Computed values

DFT (r2SCAN) gives ZnVAsO₆ [Cm] a mean Zn-site bond distance (CN = 6) of 2.170 Å.

DFT-PBEsol gives Zn₄SSe₂Te [C2/m] a mean Zn-site bond distance (CN = 6) of 2.669 Å.

DFT-PBEsol predicts that Li₃Co₂ZnO₆ [C2/m] has a mean Zn-site bond distance (CN = 6) of 2.063 Å.

DFT-PBE predicts that monoclinic ZnWO₄ has a mean Zn-site bond distance (CN = 6) of 2.140 Å.

DFT-PBE gives Pb5ZnS4Se2 [C2/m] a mean Zn-site bond distance (CN = 6) of 2.920 Å.

DFT-PBEsol predicts that Zn3Sn2Te5 [C2/m] has a mean Zn-site bond distance (CN = 6) of 2.911 Å.

DFT-PBE predicts that Zn₄HfSnO₈ [P2/m] has a mean Zn-site bond distance (CN = 6) of 2.347 Å.

DFT-PBE predicts that ZnGeO3 [C2/c] has a mean Zn-site bond distance (CN = 6) of 2.262 Å.